Compound & Symmetry & Theory & Result \\
\hline
YAc3O6 & R-3 & r²SCAN & ΔH$_f$ -3.65 eV per atom \\
Ag$_2$BaSn$_2$ & P4/nmm & r²SCAN & number of electrons in occupied 5p states per Ba atom 6.0; mean energy of the filled barium 5p states measured from the Fermi level -13.65 eV; number of electrons in occupied 4d states per Ag atom 9.8; mean energy of the filled silver 4d states measured from the Fermi level -4.98 eV; number of electrons in occupied 5s states per Sn atom 1.7; mean energy of the filled tin 5s states measured from the Fermi level -7.14 eV \\
BaBi2Al4O12 & I4/m & r²SCAN & C11 186 GPa; C12 136 GPa; C13 85.8 GPa; C33 329 GPa; C44 84.9 GPa; C66 68.2 GPa \\
BeBr$_4$NaRb & P2$_1$/m & r2SCAN+rVV10 & volume 28.9 Å3/atom \\